Calculated properties

r²SCAN gives a lanthanum atom occupying a titanium lattice site (La_Ti) in cubic titanium(IV) sulfide (1 out of 16) a computed gap between the highest occupied and lowest unoccupied levels of 0.000 eV.
HSE06 gives a bismuth atom occupying a silicon lattice site (Bi_Si) (next to 3 Pt and 6 Zr) in PtZrSi (P31m, #157) (1 out of 9) a computed gap between the highest occupied and lowest unoccupied levels of 0.000 eV.
evGW@r2SCAN predicts that Rh substituting for Ge in HfGeO4 (C2/c) (1 in 4) has a computed gap between the highest occupied and lowest unoccupied levels of 2.355 eV.
LDA predicts that Mo substituting for Nb in NbVO5 (Pmn21) (25% Mo) has a computed gap between the highest occupied and lowest unoccupied levels of 0.062 eV.
r²SCAN predicts that Ge substituting for Si in BaSi2 (P4332) (1 in 32) has a computed gap between the highest occupied and lowest unoccupied levels of 0.185 eV.
HSE06 gives a neutral missing cobalt atom (V_Co) in Ni2CoRb2S4 (Fmmm, #69) (cell size N_atoms = 36) a computed gap between the highest occupied and lowest unoccupied levels of 0.708 eV, a net spin magnetic moment per cell of 5 μB and a maximum spin magnetic moment on a single atom of 1.937 μB.
r²SCAN gives a neutral hafnium interstitial (Hf_i) in Sn2HfGeO8 (Cm, #8) (cell size N_atoms = 36) a computed gap between the highest occupied and lowest unoccupied levels of 1.494 eV.
AM05 gives a phosphorus atom occupying a selenium lattice site (P_Se) in Al2MgSe4 (P-42m, #111) (1 out of 16) a computed gap between the highest occupied and lowest unoccupied levels of 0.512 eV.
LDA predicts that a neutral Ga vacancy (site 3 of 4) in Ga9NAs8 (P31m) (36-atom cell) has a computed gap between the highest occupied and lowest unoccupied levels of 0.000 eV.
HSE06 predicts that a phosphorus atom occupying an oxygen lattice site (P_O) (site 1 of 3) in caesium carbonate (P2_1/c, #14) (1 out of 12) has a computed gap between the highest occupied and lowest unoccupied levels of 2.028 eV, a net spin magnetic moment per cell of 1 μB and a maximum spin magnetic moment on a single atom of 0.194 μB.
PBEsol gives a neutral N-on-P antisite (site 2 of 3) in In6NP3As2 (Cm) (36-atom cell) a computed gap between the highest occupied and lowest unoccupied levels of 0.000 eV.
HLE17 gives AlIrRuZr (F-43m, #216) a computed gap between the highest occupied and lowest unoccupied levels of 0.000 eV.
optB86b-vdW predicts that a neutral missing gallium atom (V_Ga) (site 3 of 3) in Al2Ga3N2As3 (Cm, #8) (cell size N_atoms = 40) has a computed gap between the highest occupied and lowest unoccupied levels of 0.000 eV.
rVV10 predicts that Cl substituting for S (site 2 of 3) in Re2S3Te (P-1) (1 in 18) has a computed gap between the highest occupied and lowest unoccupied levels of 0.315 eV.
r2SCANh predicts that a neutral missing mercury atom (V_Hg) (site 3 of 3) in Zn5Hg3S5Se3 (P3m1, #156) (cell size N_atoms = 48) has a computed gap between the highest occupied and lowest unoccupied levels of 0.000 eV.
rev-vdW-DF2 predicts that Al6In2As7Sb (P3m1, #156) has a computed gap between the highest occupied and lowest unoccupied levels of 0.000 eV.